Task: estimate the r2SCAN+rVV10 shifted to the HSE06 gap result for C3S2Cl4 (space group #14).
Answer: refractive index extrapolated to infinite wavelength 1.99, ε_inf 3.97, refractive index at 589 nm 2.10, long-wavelength birefringence 0.549, optical birefringence at 589 nm 0.655 and energy at which direct absorption first reaches 1 per micrometre 2.72 eV

Task: estimate the r2SCAN+rVV10 shifted to the HSE06 gap result for CrSc2Cs3Te6 (space group #12).
Answer: refractive index extrapolated to infinite wavelength 2.79, ε_inf 7.79, refractive index at 589 nm 3.26, long-wavelength birefringence 0.270, optical birefringence at 589 nm 0.421 and energy at which direct absorption first reaches 1 per micrometre 1.35 eV